Calculated properties

At the collision-limit rate theory on ωB97M-V//ωB97X-D3(BJ) level, the gas-phase protolysis Rh(hfac)(CO)2 + CH3OH → Rh(CH3O)(CO)2 + Hhfac (Hhfac: hexafluoroacetylacetone (enol), hfac: hexafluoroacetylacetonate) (remark: this method missed its lab check on rates; no saddle was found, and the real rate may be far lower) shows a log10 of an upper limit on the reaction probability per collision at 100 °C in the high-pressure limit of -21.4, a log10 of an upper limit on the reaction probability per collision at 200 °C in the high-pressure limit of -16.4, a log10 of an upper limit on the reaction probability per collision at 300 °C in the high-pressure limit of -13.2 and a log10 of an upper limit on the reaction probability per collision at 400 °C in the high-pressure limit of -10.9.
At the collision-limit rate theory on ωB97M-V//ωB97X-D3(BJ) level, the gas-phase ligand exchange ScHBr2 + AlH3 → ScH2Br + AlH2Br (remark: not checked against measurements; no saddle was found, and the real rate may be far lower; the pair may be trapped as a complex) shows a log10 of an upper limit on the reaction probability per collision at 100 °C in the high-pressure limit of -8.1, a log10 of an upper limit on the reaction probability per collision at 200 °C in the high-pressure limit of -6.2, a log10 of an upper limit on the reaction probability per collision at 300 °C in the high-pressure limit of -5.0 and a log10 of an upper limit on the reaction probability per collision at 400 °C in the high-pressure limit of -4.1.
At the collision-limit rate theory on ωB97M-V//ωB97X-D3(BJ) level, the gas-phase ligand exchange Al(C2H5)F2 + Zn(C2H5)2 → Al(C2H5)2F + Zn(C2H5)F (remark: not checked against measurements; no saddle was found, and the real rate may be far lower; one step's saddle wasn't found in DFT) shows a log10 of an upper limit on the reaction probability per collision at 100 °C in the high-pressure limit of -10.6, a log10 of an upper limit on the reaction probability per collision at 200 °C in the high-pressure limit of -8.4, a log10 of an upper limit on the reaction probability per collision at 300 °C in the high-pressure limit of -6.9 and a log10 of an upper limit on the reaction probability per collision at 400 °C in the high-pressure limit of -5.9.
According to collision-limit rate theory on ωB97M-V//ωB97X-D3(BJ), the vapor-phase ligand metathesis of TiH3F with BH3 giving TiH4 and BH2F (remark: not checked against measurements; no saddle was found, and the real rate may be far lower; the pair may be trapped as a complex) has a log10 of an upper limit on the reaction probability per collision at 100 °C in the high-pressure limit of -13.1, a log10 of an upper limit on the reaction probability per collision at 200 °C in the high-pressure limit of -10.4, a log10 of an upper limit on the reaction probability per collision at 300 °C in the high-pressure limit of -8.6 and a log10 of an upper limit on the reaction probability per collision at 400 °C in the high-pressure limit of -7.3.
At the collision-limit rate theory on ωB97M-V//ωB97X-D3(BJ) level, the gas-phase protolysis Cu(P(CH3)3)(acac) + N2H4 → Cu(P(CH3)3)(NH2NH) + Hacac (Hacac: acetylacetone (enol), acac: acetylacetonate) (remark: this method missed its lab check on rates; no saddle was found, and the real rate may be far lower) shows a log10 of an upper limit on the reaction probability per collision at 100 °C in the high-pressure limit of -15.1, a log10 of an upper limit on the reaction probability per collision at 200 °C in the high-pressure limit of -11.6, a log10 of an upper limit on the reaction probability per collision at 300 °C in the high-pressure limit of -9.4 and a log10 of an upper limit on the reaction probability per collision at 400 °C in the high-pressure limit of -7.8.
At the collision-limit rate theory on ωB97M-V//ωB97X-D3(BJ) level, the protonolysis reaction AlHF2(g) + H2(g) → AlH2F(g) + HF(g) (remark: this method missed its lab check on rates; no saddle was found, and the real rate may be far lower) shows a log10 of an upper limit on the reaction probability per collision at 100 °C in the high-pressure limit of -23.6, a log10 of an upper limit on the reaction probability per collision at 200 °C in the high-pressure limit of -18.6, a log10 of an upper limit on the reaction probability per collision at 300 °C in the high-pressure limit of -15.2 and a log10 of an upper limit on the reaction probability per collision at 400 °C in the high-pressure limit of -12.9.
According to collision-limit rate theory on ωB97M-V//ωB97X-D3(BJ), the gas-phase ligand exchange HfHI3 + AlH3 → HfH2I2 + AlH2I (remark: not checked against measurements; no saddle was found, and the real rate may be far lower; the pair may be trapped as a complex) has a log10 of an upper limit on the reaction probability per collision at 100 °C in the high-pressure limit of -4.8, a log10 of an upper limit on the reaction probability per collision at 200 °C in the high-pressure limit of -3.5, a log10 of an upper limit on the reaction probability per collision at 300 °C in the high-pressure limit of -2.6 and a log10 of an upper limit on the reaction probability per collision at 400 °C in the high-pressure limit of -1.9.
At the collision-limit rate theory on ωB97M-V//ωB97X-D3(BJ) level, the gas-phase protolysis Cu(acac)2 + (CH3)3CNH2 → Cu((CH3)3CNH)(acac) + Hacac (Hacac: acetylacetone (enol), acac: acetylacetonate) (remark: this method missed its lab check on rates; no saddle was found, and the real rate may be far lower) shows a log10 of an upper limit on the reaction probability per collision at 100 °C in the high-pressure limit of -12.3, a log10 of an upper limit on the reaction probability per collision at 200 °C in the high-pressure limit of -9.5, a log10 of an upper limit on the reaction probability per collision at 300 °C in the high-pressure limit of -7.6 and a log10 of an upper limit on the reaction probability per collision at 400 °C in the high-pressure limit of -6.4.